Calculated properties

| Crystal | Space group | System | Theory | Result | lab value |
|---|---|---|---|---|---|
| Ag6Ni | R-3m | - | DFT (PBEsol) | density 10.59 g/cm³; avg. NN distance r_NN 2.681 Å; lattice parameter a 4.472 Å; cell length c 19.18 Å; Ni-site bond length averaged over the 8 nearest neighbours 2.715 Å | - |
| Sr2Ba2Mg2P2BiSb | Cm | - | PET-MAD-S 1.6 (machine-learned potential) | Voigt–Reuss–Hill shear modulus 21.94 GPa; Young's modulus (Voigt–Reuss–Hill average) 54.69 GPa; ν (Hill average) 0.246; aggregate compressional wave velocity V_P 3.808 km/s; speed of sound (shear waves, polycrystal) 2.209 km/s; Debye temperature (elastic) 227.8 K | - |
| O3SrTi | I4/m | biaxial ε_∥ = -2%, (001) plane | DFT (PBEsol) | lattice parameter a 11.97 Å; cell length c 3.761 Å; density 4.526 g/cm³; avg. NN distance r_NN 1.931 Å; minimum distance from Ti to its nearest neighbors 1.789 Å; longest Ti bond length in the first coordination shell 1.946 Å | unstrained O3SrTi (isometric, Pm-3m): density 5.13 g/cm³ (single crystal) |
| double perovskite La2NaO6Ta | - | - | r2SCAN meta-GGA | electron effective mass m* 2.44 m_e | - |